DFT results

orthorhombic Ba2LaCu3O7 (+0.8% equibiaxial strain in (001)) was studied in CHGNet 0.3.0 (machine-learned potential), where its atomic volume equals 14.3 Å³ per atom.
GeSi6C (#6) (+2.4% [010] uniaxial strain) was studied in GFN1-xTB (tight binding), where its calculated band gap equals 0.00 eV.